Calculated properties

## Cd2MgZn3S6 (cadmium magnesium zinc sulfide) (No. 1)
DFT (PBEsol) results
me*: 0.17 mₑ

## CdHgZnSe3 (cadmium mercury zinc selenide) (No. 156)
mBJ results
me*: 0.13 mₑ

## Mg2SnGeO6 (C2/m)
DFT (r2SCAN) results
me*: 0.29 mₑ

## Zn4HgSTe4 (R3m)
DFT (r2SCAN) results
remark: doubtful: the gap is so narrow that the bands may be inverted
me*: 0.08 mₑ

## Al4As3BP2 (No. 160)
DFT (r2SCAN) results
me*: 0.14 mₑ

## Ag2AsBa2P (No. 187)
hybrid DFT (HSE06) results
remark: doubtful
me*: 0.50 mₑ

## Ga2AlN2P (Imm2)
TASK results
me*: 0.21 mₑ

## Cs3Rb5Se4 (cesium rubidium selenide) (No. 6)
DFT (r2SCAN) results
me*: 0.30 mₑ

## Sr2CaTe3 (P-3m1)
DFT (r2SCAN) results
me*: 0.36 mₑ

## Hf2S3Se5Sn2 (No. 8)
r2SCAN+D3(BJ) results
remark: doubtful
me*: 0.53 mₑ

## Ag2MgSiTe4 (No. 82)
AM05 results
me*: 0.11 mₑ

## Au2CdI4 (P-42m)
DFT (r2SCAN) results
me*: 0.19 mₑ